{"compound": "GaAs", "system": "oxygen-vacancy pair (O_As–V_Ga), charge 0, spin 1, about Cs symmetry, nucleus: As with 4 Ga at 2.45 to 2.49 Å, 6.77 Å from the atom with the most spin, mean of 2 alike", "method": "DD-PBE0 on HSE06 geometries", "remark": "the isotropic part lacks core polarization", "⁷⁵As isotropic hyperfine coupling constant a_iso [MHz]": 11.0, "⁷⁵As anisotropic HFCC (A∥ − A_iso)/2 [MHz]": 5.25}